Computed values

DFT (PBEsol) predicts that Au2BiK4P in No. 38 (remark: without LO-TO splitting) has a highest-frequency Γ mode without LO–TO splitting of 311 cm^-1. SOGGA11 gives Sr3V2O8 in C2 (+0.8% biaxial strain in the (001) plane) a calculated bandgap energy of 3.8 eV. Measurements on unstrained Sr3V2O8 (rhombohedral, R-3m) find an optical gap of 3.85 eV (fundamental absorption boundary, optical absorption). PET-OMAD-S (machine-learned potential) gives Pb3Se4Zn in No. 166 a c44 of 28.47 GPa, a Hill-averaged Poisson ratio of 0.379, a longitudinal acoustic velocity (polycrystalline average) of 2.964 km/s, a polycrystalline shear wave velocity of 1.307 km/s and a Debye temperature derived from elastic moduli of 149.1 K. DFT-LDA gives CrVZrN3 in P3m1 (+1.5% biaxial strain in the (0001) plane) a calculated bandgap energy of 0.0 eV. GFN1-xTB (tight binding) gives CSiSn6 in No. 156 (remark: without LO-TO splitting) a highest-frequency Γ mode without LO–TO splitting of 534 cm^-1. r2SCAN meta-GGA gives NbO4V in No. 35 (parallel spins) (remark: doubtful: the cell isn't fully relaxed) a magnetic moment per atom of 0.3 μB per atom. r2SCAN meta-GGA gives Ag4Sn in C2/m a shortest Ag–neighbor distance in the first coordination shell of 2.905 Å and a distance from silver to the furthest atom in its first coordination sphere of 3.014 Å. r2SCAN+D3(BJ) gives LiH4PCO3 in P21/c (+1.2% uniaxial strain along [010]) (remark: doubtful: the cell may not be fully relaxed) an electron effective mass m* of 0.61 m_e. DFT-LDA gives AgLaNi4 in No. 216 (keeping the LaPt4Ag lattice) a DOS near E_F (about ±0.2 eV) of 1.391 states/eV per atom, a spin polarization ratio near the Fermi energy of -10.88 % and a maximum local spin moment of 0.121 μ_B. HSE03 gives CoFePd6 in No. 123 a DOS near E_F (about ±0.2 eV) of 0.493 states/eV per atom, a spin polarization ratio near the Fermi energy of -55.63 % and a maximum local spin moment of 3.799 μ_B. HSE06 hybrid DFT predicts that LaAsO3 in R3m has a density ρ of 4.254 g/cm^3, an average distance from each atom to its closest neighbor of 1.893 Å, an a-axis lattice constant of 6.401 Å, a lattice parameter c of 8.641 Å and a mean distance d_avg of the 6 nearest atoms from the La site of 2.448 Å. HSE06 hybrid DFT predicts that Mo2Al3 in I4/mmm (-2.4% biaxial strain in the (001) plane) has a DOS near E_F (about ±0.2 eV) of 0.358 states/eV per atom and an avg. in-plane stress (+ = tension) of -7.659 GPa.